PET-MAD-S 1.6 (machine-learned potential) run on Cu2HgPbS4 (I-42m) finished: softest optical mode frequency at q = 0 (negative if unstable) = 46.70 cm^-1
GGA-PBEsol run on Pd5Mn2Sb (I4/mmm) (remark: not the ground state) finished: softest optical mode frequency at q = 0 (negative if unstable) = 93.21 cm^-1
MACE-MPA-0 (machine-learned potential) run on Lu4BiSbS4 (P4/mmm) (remark: doubtful: it relaxed to a cell whose proportions differ from the given one's by over 8%) finished: softest optical mode frequency at q = 0 (negative if unstable) = -58.90 cm^-1
GGA-PBEsol run on Rh3MnAs4 (Pm) finished: softest optical mode frequency at q = 0 (negative if unstable) = 98.73 cm^-1
MACE-MPA-0 (machine-learned potential) run on In2SbAl2P5 (I-4m2) finished: softest optical mode frequency at q = 0 (negative if unstable) = 27.80 cm^-1
PET-OMAD-S (machine-learned potential) run on Mo3GaC2 (P6_3/mmc) finished: softest optical mode frequency at q = 0 (negative if unstable) = 56.49 cm^-1
PET-OMat-S (machine-learned potential) run on Al4B3P7 (Imm2) finished: softest optical mode frequency at q = 0 (negative if unstable) = 94.68 cm^-1
rev-vdW-DF2 run on InAl3P3Sb (Pmm2) finished: softest optical mode frequency at q = 0 (negative if unstable) = 65.15 cm^-1
MACE-MPA-0 (machine-learned potential) run on SbN3 (R3) finished: softest optical mode frequency at q = 0 (negative if unstable) = 201.9 cm^-1
rVV10 run on C2H7N3O2 (P-1), pressure: 4 GPa finished: softest optical mode frequency at q = 0 (negative if unstable) = 88.23 cm^-1
GGA-PBEsol run on CsLaSeTe (R3m) finished: softest optical mode frequency at q = 0 (negative if unstable) = 51.70 cm^-1
MACE-MPA-0 (machine-learned potential) run on TiTa2MoO6 (R3) (remark: doubtful: it relaxed to a cell whose proportions differ from the given one's by over 8%) finished: softest optical mode frequency at q = 0 (negative if unstable) = 77.04 cm^-1
PET-OMAD-S (machine-learned potential) run on Sc2Ni2S7 (Fd-3m) finished: softest optical mode frequency at q = 0 (negative if unstable) = 75.68 cm^-1
MACE-MPA-0 (machine-learned potential) run on Ba2Pt4GeSb3 (P-4m2) finished: softest optical mode frequency at q = 0 (negative if unstable) = -50.33 cm^-1
r²SCAN run on TiSiSe (P4/nmm), on the lattice of ZrSiSe finished: softest optical mode frequency at q = 0 (negative if unstable) = 98.95 cm^-1
SevenNet-0 (machine-learned potential) run on RuBi2O6 (C2/m) finished: softest optical mode frequency at q = 0 (negative if unstable) = 35.49 cm^-1
DFT-LDA run on TiS2 (titanium(IV) sulfide), sheet finished: softest optical mode frequency at q = 0 (negative if unstable) = 163.0 cm^-1
r²SCAN run on TiInF6 (R-3) finished: softest optical mode frequency at q = 0 (negative if unstable) = -885.1 cm^-1
r²SCAN run on GaAsS4 (I-4) finished: softest optical mode frequency at q = 0 (negative if unstable) = 92.09 cm^-1
PET-OMat-S (machine-learned potential) run on HfV3O6 (R-3) finished: softest optical mode frequency at q = 0 (negative if unstable) = 108.7 cm^-1
PET-OMat-S (machine-learned potential) run on Co2BiO6 (P-31m) finished: softest optical mode frequency at q = 0 (negative if unstable) = 124.3 cm^-1
PET-OMat-S (machine-learned potential) run on CoNi2Zn (P4/mmm) finished: softest optical mode frequency at q = 0 (negative if unstable) = 154.1 cm^-1
PET-OMat-S (machine-learned potential) run on GdCu2Ge2 (I4/mmm) finished: softest optical mode frequency at q = 0 (negative if unstable) = 44.59 cm^-1
GGA-PBEsol run on CdPbAs2 (I-42d) finished: softest optical mode frequency at q = 0 (negative if unstable) = 34.46 cm^-1
rigid-ion Morse (force field) run on CaZn2O3 (I-4m2) finished: softest optical mode frequency at q = 0 (negative if unstable) = 102.3 cm^-1
rVV10 run on C6H5ClN2 (P-1), at 2 GPa finished: softest optical mode frequency at q = 0 (negative if unstable) = 47.11 cm^-1
MACE-MPA-0 (machine-learned potential) run on Co4PdMn (Cm) finished: softest optical mode frequency at q = 0 (negative if unstable) = 101.9 cm^-1
EAM (force field) run on Ti2CoAl2 (R3m) finished: softest optical mode frequency at q = 0 (negative if unstable) = 67.23 cm^-1
GFN1-xTB (tight binding) run on Al4NP2As (Pmm2) finished: softest optical mode frequency at q = 0 (negative if unstable) = 74.63 cm^-1
MACE-MPA-0 (machine-learned potential) run on Ag2InO4 (I4_1/a) finished: softest optical mode frequency at q = 0 (negative if unstable) = 84.14 cm^-1
PET-OMat-S (machine-learned potential) run on Fe5BiSe4 (Immm) (remark: not the ground state) finished: softest optical mode frequency at q = 0 (negative if unstable) = -104.7 cm^-1
PET-OMat-S (machine-learned potential) run on LaLuBi2 (P4/mmm) finished: softest optical mode frequency at q = 0 (negative if unstable) = 36.20 cm^-1